* In2PSb (R3m, #160), P = 1 GPa: PBEsol change in volume -1.792 %
* GeSiO4 (Cmmm, #65), -2% strain applied along the [001] axis: mBJ computed band gap 4.84 eV
* ScIn3O6 (R3, #146): SevenNet-l3i5 (machine-learned potential) (remark: without LO-TO splitting) highest zone-center phonon 583 cm⁻¹
* In2GaAlO6 (P-6m2, #187), P = 8 GPa: r2SCAN hole mass (harmonic mean over directions) 1.911 m_e
* Cs2CuAlI6 (P4/mmm, #123): PBEsol (remark: doubtful: it includes the strain energy of another functional's geometry) formation energy -1.02 eV per atom
* Zr3Zn (Pmm2): PBE computed band gap 0.00 eV
* La4Se3S2O2 (Amm2, #38), P = 0.5 GPa: AM05 volume 24.4 Å³ per atom
* Ru2Co2PdNi3 (Pmm2, #25): WC formation energy 0.20 eV per atom
* Sc2Ge2Se5 (P-3m1): LDA formation energy -1.03 eV per atom
* SnSi5C6 (P3m1, #156), (0001) plane strained biaxially by -1.2%: HSE06@PBE computed band gap 1.65 eV
* Al2SeS (P-6m2, #187): PET-OMat-S+D3(BJ) (machine-learned potential) volume 22.9 Å³ per atom
* Ge2SbScTe5 (P3m1, #156): SCAN electron effective mass 0.29 electron masses
* NiZnInSb (P3m1, #156): r2SCAN density of states within about 0.2 eV of the Fermi level 0.369 states/eV per atom, mean Fermi velocity 7.976 10⁵ m/s
* LiMgC12 (P6/mmm, #191): PBE bulk modulus 159 GPa
* Na3PaF8 (sodium octafluoroprotactinate(V)) (I4/mmm, #139), ε = +2.4% along [001], all other strain components zero: r2SCAN static dielectric constant 6.5
* Re3Fe3Ni2 (Amm2), on the lattice of Re3Fe3Pt2: PBEsol density of states within about 0.2 eV of the Fermi level 1.133 states/eV per atom, spin polarisation near the Fermi level 6.92 %, largest spin moment on one atom 2.021 μB
* ScInN2 (R-3m), +3% biaxial strain in the (10-10) plane: PBEsol (remark: without LO-TO splitting) highest zone-center phonon 557 cm⁻¹
* CdMnSSe (Cm, #8), [010], [001] shear strain component = +3.6%: HSEsol largest spin moment on one atom 4.400 μB
* Hg2SeTe (R-3m): PBE density of states within about 0.2 eV of the Fermi level 0.623 states/eV per atom, mean Fermi velocity 5.777 10⁵ m/s
* GaAlO3 (R-3, #148): PET-MAD-S 1.6+D3(BJ) (machine-learned potential) (remark: without LO-TO splitting) highest zone-center phonon 726 cm⁻¹
* Cs2S3 (dicesium trisulfide) (Cmc2_1, #36): r2SCAN+D3(BJ) (remark: doubtful: it includes the strain energy of another functional's geometry) formation energy -1.08 eV per atom
* Fe5Ni (Cmmm, #65), (001) plane strained biaxially by -1.5%: PBE magnetic moment 2.26 μB per atom
* PtAsF, sheet, +3% uniaxial strain in its plane, at right angles to a shortest lattice vector: PET-OMat-S (machine-learned potential) energy relative to the unstrained cell 3.420 meV/atom, uniaxial stress, positive in tension 1.090 N/m
* Hf2VNbN4 (P-6m2, #187): PET-MAD-S 1.6 (machine-learned potential) (remark: without LO-TO splitting) highest zone-center phonon 698 cm⁻¹